Simulation summary

## aqueous cleavage of the Si-N bond of Si(NH2)2F-NHSiH3 (a cluster model of silicon nitride) by H2O2 (keeping its O-O bond), 3 further explicit waters, etchant at 1 mol/L, associative path
PBE0-D3(BJ)/SMD//B3LYP-D4 results
remark: this method missed its lab check
Gibbs energy of the fifth transition state relative to the separated reactants (Si-O forms, 25 °C): 26.4 kJ/mol
Gibbs energy of the fifth intermediate relative to the separated reactants (adduct, 25 °C): -28.7 kJ/mol
Gibbs energy of the sixth intermediate relative to the separated reactants (adduct, 25 °C): -8.5 kJ/mol
Gibbs energy of the seventh transition state relative to the separated reactants (H transfer, 25 °C): 5.6 kJ/mol
Gibbs energy of the seventh intermediate relative to the separated reactants (adduct, 25 °C): -2.0 kJ/mol
Gibbs energy of the eighth transition state relative to the separated reactants (Si-N breaks, 25 °C): 10.1 kJ/mol

## H3PO4-promoted Si–N hydrolysis of the silicon nitride model cluster Si(NH2)3-NHSiH3 in water, 3 further explicit waters, etchant at 1 mol/L, associative path
PBE0-D3(BJ)/SMD//B3LYP-D4 results
remark: this method missed its lab check
Gibbs energy of the fifth transition state relative to the separated reactants (H transfer, 25 °C): -36.2 kJ/mol
Gibbs energy of the fifth intermediate relative to the separated reactants (adduct, 25 °C): -45.4 kJ/mol
Gibbs energy of the sixth transition state relative to the separated reactants (Si-N breaks, 25 °C): -19.0 kJ/mol
Gibbs energy of the product complex relative to the separated reactants (25 °C): -116.9 kJ/mol

## aqueous-phase Si–N bond breaking by HF in silicon nitride modeled by the Si(NH2)2F-NHSiH3 cluster, 4 further explicit waters, etchant at 1 mol/L, associative path
PBE0-D3(BJ)/SMD//B3LYP-D4 results
remark: this method missed its lab check; a structure keeps a stray imaginary mode; the vibrations don't confirm a saddle
Gibbs energy of the fifth transition state relative to the separated reactants (H transfer, 25 °C): -24.0 kJ/mol

## Si–O bond cleavage in SiF3-OSiH3 (SiO2 cluster model) by HO2⁻ in aqueous solution with the anion's O–O bond left intact, 3 further explicit waters, etchant at 1 mol/L, associative path
PBE0-D3(BJ)/SMD//B3LYP-D4 results
remark: this method missed its lab check; in ωB97M-V/SMD it lies below a neighboring minimum, so is no barrier from that side
Gibbs energy of the fifth transition state relative to the separated reactants (Si-O breaks, 25 °C): -17.6 kJ/mol

## acid-hydrolytic rupture of the Si–N linkage of Si(NH2)3-NHSiH3 (a molecular model of silicon nitride) by H3O⁺ in aqueous media, 3 further explicit waters, etchant at 1 mol/L, associative path
DLPNO-CCSD(T)/CBS//B3LYP-D4 plus ωB97M-V/SMD solvation results
remark: this method missed its lab check; in ωB97M-V/SMD it lies below a neighboring minimum, so is no barrier from that side
Gibbs energy of the fifth transition state relative to the separated reactants (H transfer, 25 °C): -50.2 kJ/mol

## aqueous oxidation of the Si-P bond of SiH2(OH)-PH2 (a cluster model of phosphorus-doped silicon) by peracetic acid, 3 further explicit waters, etchant at 1 mol/L, multistep oxidation
ωB97M-V/C-PCM//B3LYP-D4 results
remark: this method missed its lab check; in ωB97M-V/SMD it lies below a neighboring minimum, so is no barrier from that side
Gibbs energy of the fifth transition state relative to the separated reactants (Si-P breaks and 2 H transfers, 25 °C): -296.6 kJ/mol

## the aqueous cleavage of the Si-N bond of Si(NH2)3-N(SiH3)2 (a cluster model of silicon nitride) by water (helped by NH4⁺), 3 further explicit waters, etchant at 1 mol/L, associative path
PBE0-D3(BJ)/SMD//B3LYP-D4 results
remark: this method missed its lab check; in ωB97M-V/SMD it lies below a neighboring minimum, so is no barrier from that side
Gibbs energy of the fifth transition state relative to the separated reactants (H transfer, 25 °C): 17.2 kJ/mol

## silicon nitride wet-etch step in which aqueous HF with acetic acid breaks the Si-N bond of the model cluster Si(NH2)2F-NHSiH3, 3 further explicit waters, etchant at 1 mol/L, its parts already together, associative path
LC-ωPBE-D3(BJ)/SMD//B3LYP-D4 results
remark: this method missed its lab check
Gibbs energy of the fifth transition state relative to the separated reactants (H transfer, 25 °C): -87.7 kJ/mol
Gibbs energy of the fifth intermediate relative to the separated reactants (adduct, 25 °C): -105.5 kJ/mol
Gibbs energy of the sixth transition state relative to the separated reactants (Si-N breaks, 25 °C): -77.4 kJ/mol
Gibbs energy of the product complex relative to the separated reactants (25 °C): -95.3 kJ/mol

## aqueous-phase Si–N bond breaking by H3PO4 in silicon nitride modeled by the Si(NH2)F2-NHSiH3 cluster, 3 further explicit waters, etchant at 1 mol/L, associative path
PBE0-D3(BJ)/SMD//B3LYP-D4 results
remark: this method missed its lab check
Gibbs energy of the fifth transition state relative to the separated reactants (Si-N breaks, 25 °C): -23.4 kJ/mol
Gibbs energy of the product complex relative to the separated reactants (25 °C): -63.8 kJ/mol

## cleavage of the Si-N bond in Si(NH2)3-NHSiH3 (Si3N4 cluster model) by aqueous HF in the presence of H3PO4, 3 further explicit waters, etchant at 1 mol/L, its parts already together, associative path
ωB97M-V/C-PCM//B3LYP-D4 results
remark: this method missed its lab check
Gibbs energy of the fifth transition state relative to the separated reactants (H transfer, 25 °C): -85.1 kJ/mol
Gibbs energy of the fifth intermediate relative to the separated reactants (adduct, 25 °C): -95.5 kJ/mol
Gibbs energy of the sixth transition state relative to the separated reactants (Si-N breaks, 25 °C): -54.8 kJ/mol
Gibbs energy of the product complex relative to the separated reactants (25 °C): -116.6 kJ/mol

## the aqueous cleavage of the Si-N bond of SiF3-N(SiH3)2 (a cluster model of silicon nitride) by H2PO4⁻, 3 further explicit waters, etchant at 1 mol/L, associative path
LC-ωPBE-D3(BJ)/SMD//B3LYP-D4 results
remark: this method missed its lab check; the vibrations don't confirm a saddle
Gibbs energy of the fifth transition state relative to the separated reactants (H transfer, 25 °C): -20.8 kJ/mol

## wet-etch step in which aqueous H2O2 breaks the Ge-O bond of the GeO2 cluster model GeCl3-OGeH3 while keeping its own O-O bond, 3 further explicit waters, etchant at 1 mol/L, associative path
LC-ωPBE-D3(BJ)/SMD//B3LYP-D4 results
remark: this method missed its lab check; in ωB97M-V/SMD it lies below a neighboring minimum, so is no barrier from that side
Gibbs energy of the fifth transition state relative to the separated reactants (H transfer, 25 °C): 58.6 kJ/mol
Gibbs energy of the sixth transition state relative to the separated reactants (H transfer, 25 °C): 57.0 kJ/mol

## rupture of the Si–O bond of SiF3-OSi(NH2)3 (a model cluster for silicon oxynitride) by a water molecule with the aid of H3PO4 in aqueous solution, 3 further explicit waters, etchant at 1 mol/L, associative path
ωB97M-V/SMD//B3LYP-D4 results
remark: this method missed its lab check
Gibbs energy of the fifth transition state relative to the separated reactants (H transfer, 25 °C): 9.0 kJ/mol
Gibbs energy of the fifth intermediate relative to the separated reactants (adduct, 25 °C): 0.7 kJ/mol
Gibbs energy of the sixth transition state relative to the separated reactants (Si-O breaks, 25 °C): 8.1 kJ/mol
Gibbs energy of the product complex relative to the separated reactants (25 °C): -13.5 kJ/mol

## reaction in which HO2⁻ in water oxidizes the silicon–silicon bond of the Si model cluster SiF3-SiH3, 3 further explicit waters, etchant at 1 mol/L, multistep oxidation
ωB97M-V/C-PCM//B3LYP-D4 results
remark: this method missed its lab check
Gibbs energy of the fifth transition state relative to the separated reactants (Si-O forms, Si-Si breaks, O-O breaks and H transfer, 25 °C): -19.1 kJ/mol
Gibbs energy of the product complex relative to the separated reactants (25 °C): -616.8 kJ/mol

## the aqueous cleavage of the Si-N bond of Si(NH2)3-NHSiH3 (a cluster model of silicon nitride) by water (helped by ethylenediamine), 3 further explicit waters, etchant at 1 mol/L, associative path
r2SCAN-D4/SMD//B3LYP-D4 results
remark: this method missed its lab check; in ωB97M-V/SMD it lies below a neighboring minimum, so is no barrier from that side
Gibbs energy of the fifth transition state relative to the separated reactants (H transfer, 25 °C): 27.8 kJ/mol

## aqueous cleavage of the Si-N bond of Si(SiH3)(NH2)2-NHSiH3 (a cluster model of silicon-rich nitride) by HF, 3 further explicit waters, etchant at 1 mol/L, associative path
ωB97M-V/SMD//B3LYP-D4 results
remark: this method missed its lab check
Gibbs energy of the fifth transition state relative to the separated reactants (H transfer, 25 °C): -9.1 kJ/mol
Gibbs energy of the fifth intermediate relative to the separated reactants (adduct, 25 °C): -19.6 kJ/mol
Gibbs energy of the product complex relative to the separated reactants (25 °C): -72.1 kJ/mol